DFT (PBE) run on Cr1 Mn1 Se2 in P-3m1, trigonal (remark: not the ground state) finished: unit cell dimension a = 3.801 Å, lattice constant c = 5.902 Å, crystallographic density Dx = 5.955 g/cm3, average nearest-neighbor distance = 2.630 Å, minimum nearest-neighbour distance = 2.615 Å
DFT-LDA run on Ge2 Si1 Sn1 in P3m1, trigonal, As-for-Ge substitution (next to 1 Ge and 3 Sn), under +2% of biaxial strain in the (0001) plane, 5.56% As finished: unit cell dimension a = 4.146 Å, lattice constant c = 6.701 Å, mean dopant–neighbour distance over the 4 closest atoms = 2.598 Å, change in average atomic volume = -0.021 %
DFT (PBEsol) run on Cs2 F6 Ga1 Li1 in P-3m1, trigonal, neutral F vacancy defect, 30-atom cell finished: total magnetization of the cell = 1 μ_B, largest local magnetic moment (spin contribution) = 0.112 μ_B
DFT (PBE) run on scheelite-type strontium molybdate in I4_1/a, tetragonal, (001) slab, 9.1 Å film finished: average nearest-neighbor distance = 1.914 Å, slab thickness between the outermost nuclei = 7.962 Å, minimum nearest-neighbour distance = 1.763 Å
optB88-vdW run on Mo1 Nb2 S8 W1 in P3m1, trigonal (remark: doubtful) finished: N(E) within ~0.4 eV of EF = 0.353 states/eV per atom
MACE-MPA-0 (machine-learned potential) run on Ge1 Mg1 O6 Si1 Zn1 in R3, rhombohedral finished: VRH shear modulus G = 83.82 GPa, VRH Young's modulus = 216.4 GPa, C11 = 365.4 GPa, C12 = 139.9 GPa, C13 = 74.56 GPa, C33 = 274.5 GPa
DFT (PBEsol) run on Cd3 Mg3 S1 Se11 Zn6 in P31m, trigonal finished: directionally averaged hole effective mass (harmonic mean) = 0.337 m₀, alloy formation enthalpy from the P3m1 parent compounds MgCdZn2S4 and MgCdZn2Se4 = 4.508 meV atom⁻¹
DFT (r2SCAN) run on Al1 B1 Sb2 in R3m, rhombohedral, neutral B on the Al site, 28-atom cell, from the pure elements finished: E_f = 0.96 eV
PET-OMat-S (machine-learned potential) run on Hf1 Ni1 Si2 in Pmn2_1, orthorhombic finished: E_form = -0.54 eV per atom
PBE0@PBE run on orthorhombic lanthanum tantalate finished: theoretical maximum gap around the Fermi energy = 6.012 eV, theoretical E_LUMO − E_HOMO = 6.012 eV
DFT (PBE) run on Al4 Ti1 in R-3m, rhombohedral, (11-20) slab, 4.4 Å film finished: theoretical energy gap = 0.00 eV
DFT (PBEsol) run on Co1 Fe1 Nb1 Si1 in F-43m, cubic, (110) slab, 4.1 Å film finished: net spin moment = 0.00 μ_B/atom
DFT (PBEsol) run on Ga5 In1 P3 Sb3 in Pm, monoclinic finished: crystallographic density Dx = 5.117 g/cm3, average nearest-neighbor distance = 2.444 Å, unit cell dimension a = 7.162 Å, unit-cell parameter b = 4.137 Å, lattice constant c = 10.09 Å, conventional-cell β = 90.05 degrees
SevenNet-0 (machine-learned potential) run on Al3 Co1 in Pm-3m, cubic, (111) slab, 10.8 Å film finished: specific surface energy = 0.59 J/m2
rVV10 run on Ba1 Hf2 Se12 Sr1, 2D sheet (remark: doubtful) finished: N(E) within ~0.4 eV of EF = 0.335 states/eV per atom
HSE06@PBE run on 2H-silicon carbide, neutral Si on the C site, 36-atom cell finished: theoretical maximum gap around the Fermi energy = 2.482 eV, theoretical E_LUMO − E_HOMO = 2.482 eV; vs lab value: undoped SiC (2H, P63mc): band gap = 3.3 eV (indirect)
r2SCAN+rVV10 run on Ga1 O3 Sc1 in R3c, rhombohedral finished: atomic volume = 10.6 A^3/atom
PET-OMat-S+D3(BJ) (machine-learned potential) run on Ga1 In1 Se2 in P6_3mc, hexagonal finished: C44 = 8.83 GPa, νH = 0.276
MACE-MPA-0 (machine-learned potential) run on Co1 Fe2 Ni1 in Pmmm, orthorhombic finished: atomic volume = 11.5 A^3/atom
DFT (PBE) run on hexagonal cadmium sulfide, (10-10) slab, 7.3 Å film finished: ionization energy = 5.95 eV; vs lab value: CdS (P63mc): ionisation energy = 7.21 eV
DFT (r2SCAN) run on Se4 Sn1 Ti1 in P3m1, trigonal, vanadium-for-Ti substitution, 1 in 4 (remark: doubtful: the moment doesn't fit the electron count, so bands are partly filled on this k-mesh) finished: theoretical E_LUMO − E_HOMO = 0.000 eV
DFT (PBEsol) run on Al3 As3 Ga2 P2 in Imm2, orthorhombic finished: directionally averaged hole effective mass (harmonic mean) = 0.328 m₀
DFT (r2SCAN) run on In1 Sb1 Se2 Te1, 2D sheet (remark: doubtful) finished: CBM depth below vacuum = 5.01 eV
DFT (PBEsol) run on C1 Hf2 N1 in R-3m, rhombohedral, (10-10) slab, 3.7 Å film (remark: doubtful: it includes the strain energy of another functional's geometry) finished: specific surface energy = 3.44 J/m2